Calculated properties

Within r²SCAN, ordered Hf0.5Zr0.5GeO4 in P2 ((100)-plane biaxial strain: -1%) is found to have a largest Hf–ligand distance in the first coordination shell of 2.077 Å and an ε_⊥ (normal to the (100) plane) of 1.162 %. Fe2HfSi2 in Pbcm ((100)-plane biaxial strain: -1.5%) was studied in GGA-PBE, where its largest Hf–ligand distance in the first coordination shell equals 3.291 Å and its ε_⊥ (normal to the (100) plane) equals 0.919 %. HfNbSn2S8 in Cm (-0.5% biaxial strain in the (100) plane) was studied in PBE+D3(BJ), where its largest Hf–ligand distance in the first coordination shell equals 2.578 Å and its ε_⊥ (normal to the (100) plane) equals 0.290 %. Within DFT-LDA, HfSiC2 in Cm ((001)-plane biaxial strain: -2%) is found to have a largest Hf–ligand distance in the first coordination shell of 2.385 Å and an ε_⊥ (normal to the (001) plane) of 1.281 %. Within GGA-PBE, monoclinic hafnium(IV) oxide in P21/c ((100)-plane biaxial strain: -0.5%) is found to have a largest Hf–ligand distance in the first coordination shell of 2.256 Å and an ε_⊥ (normal to the (100) plane) of 0.372 %. Ti2TaHfSi4 in Pmmm was studied in GGA-PBEsol, where its largest Hf–ligand distance in the first coordination shell equals 2.931 Å. Within GGA-PBEsol, HfGe2Si3N8 in Pm ((100)-plane biaxial strain: +0.8%) is found to have a largest Hf–ligand distance in the first coordination shell of 2.037 Å and an ε_⊥ (normal to the (100) plane) of -0.599 %. Co4HfNbSi4 in Cmmm was studied in GGA-PBE, where its largest Hf–ligand distance in the first coordination shell equals 3.050 Å. ordered Hf0.5Ti0.5NiSi2 in Pm (uniaxial strain ∥ [100]: +2%) was studied in GGA-PBE, where its largest Hf–ligand distance in the first coordination shell equals 3.139 Å and its avg. transverse strain ε_T equals -0.636 %. Within GGA-PBE, Hf3TiN4 in C2/m (-1.5% biaxial strain in the (010) plane) is found to have a largest Hf–ligand distance in the first coordination shell of 2.264 Å and an ε_⊥ (normal to the (010) plane) of 1.053 %. Hf3WO8 in Cmmm ((001)-plane biaxial strain: -1.5%) was studied in GGA-PBE, where its largest Hf–ligand distance in the first coordination shell equals 2.110 Å and its ε_⊥ (normal to the (001) plane) equals 1.386 %. Zr4Hf3N7 in C2/m ((001)-plane biaxial strain: +2%) was studied in r²SCAN, where its largest Hf–ligand distance in the first coordination shell equals 2.291 Å and its ε_⊥ (normal to the (001) plane) equals -1.415 %. Within GGA-PBEsol, LiHfZr2 in Pmm2 (P = 1.5 GPa) is found to have a largest Hf–ligand distance in the first coordination shell of 3.190 Å and a relative volume change of -2.029 %. ordered Hf0.5Zr0.25Ti0.25N in Cm ((001)-plane biaxial strain: +1.5%) was studied in DFT-LDA, where its largest Hf–ligand distance in the first coordination shell equals 2.255 Å and its ε_⊥ (normal to the (001) plane) equals -1.006 %. HfMgZn4 in Pmma ((001)-plane biaxial strain: +0.75%) was studied in GGA-PBE, where its largest Hf–ligand distance in the first coordination shell equals 3.205 Å and its ε_⊥ (normal to the (001) plane) equals -0.507 %. HfTi3N4 in C2/m (+1.2% biaxial strain in the (100) plane) was studied in GGA-PBEsol, where its largest Hf–ligand distance in the first coordination shell equals 2.274 Å and its ε_⊥ (normal to the (100) plane) equals -0.856 %. Hf4CN3 in Cmmm was studied in r²SCAN, where its largest Hf–ligand distance in the first coordination shell equals 2.298 Å. Hf2ZrCN2 in C2 ((001)-plane biaxial strain: +1.2%) was studied in GGA-PBE, where its largest Hf–ligand distance in the first coordination shell equals 2.336 Å and its ε_⊥ (normal to the (001) plane) equals -0.757 %. LiBiHf2O6 in C2/m (-0.8% biaxial strain in the (001) plane) was studied in GGA-PBE, where its largest Hf–ligand distance in the first coordination shell equals 2.093 Å and its ε_⊥ (normal to the (001) plane) equals 0.737 %. BaHf2O5 in C2/m (uniaxial strain ∥ [010]: +1.5%) was studied in GGA-PBEsol, where its largest Hf–ligand distance in the first coordination shell equals 2.327 Å and its avg. transverse strain ε_T equals -0.499 %. ordered Hf0.5Zr0.5NbO4 in Amm2 ((001)-plane biaxial strain: -2%) was studied in r²SCAN, where its largest Hf–ligand distance in the first coordination shell equals 2.352 Å and its ε_⊥ (normal to the (001) plane) equals 1.162 %. Within GGA-PBE, Hf3Ta2NbC6 in C2/m ((001)-plane biaxial strain: +2%) is found to have a largest Hf–ligand distance in the first coordination shell of 2.332 Å and an ε_⊥ (normal to the (001) plane) of -1.217 %. HfVTi2O8 in Cmm2 ((100)-plane biaxial strain: -0.5%) was studied in GGA-PBEsol, where its largest Hf–ligand distance in the first coordination shell equals 2.067 Å and its ε_⊥ (normal to the (100) plane) equals 0.218 %. Within GGA-PBEsol, MgHfTiO5 in Amm2 (uniaxial strain ∥ [001]: -2.4%) is found to have a largest Hf–ligand distance in the first coordination shell of 2.191 Å and an avg. transverse strain ε_T of 0.756 %. Within GGA-PBEsol, ordered Hf0.75Zr0.25N in C2/m (uniaxial strain ∥ [001]: +2%) is found to have a largest Hf–ligand distance in the first coordination shell of 2.263 Å and an avg. transverse strain ε_T of -0.558 %. ordered Hf0.75Zr0.25 in Pmm2 (P = 1 GPa) was studied in GGA-PBEsol, where its largest Hf–ligand distance in the first coordination shell equals 3.167 Å and its relative volume change equals -0.885 %. Within GGA-PBE, ordered Hf0.5Zr0.5O2 in Cmmm ((001)-plane biaxial strain: +0.5%) is found to have a largest Hf–ligand distance in the first coordination shell of 2.106 Å and an ε_⊥ (normal to the (001) plane) of -0.307 %. Within r²SCAN, HfZr2TiSi4 in Pmm2 (at 6 GPa) is found to have a largest Hf–ligand distance in the first coordination shell of 3.047 Å and a relative volume change of -4.637 %. ordered Hf0.5Zr0.25Ti0.25O2 in Pm ((001)-plane biaxial strain: -3%) was studied in GGA-PBEsol, where its largest Hf–ligand distance in the first coordination shell equals 2.207 Å and its ε_⊥ (normal to the (001) plane) equals 3.564 %. Within GGA-PBE, Hf3N2O3 in Cmcm (at 6 GPa) is found to have a largest Hf–ligand distance in the first coordination shell of 2.284 Å and a relative volume change of -3.020 %. HfTi2IrSi4 in Pm ((001)-plane biaxial strain: +1.2%) was studied in r²SCAN, where its largest Hf–ligand distance in the first coordination shell equals 2.810 Å and its ε_⊥ (normal to the (001) plane) equals -1.430 %. Within GGA-PBEsol, HfZrNbN3 in Imm2 (uniaxial strain ∥ [100]: +1%) is found to have a largest Hf–ligand distance in the first coordination shell of 2.228 Å and an avg. transverse strain ε_T of -0.283 %.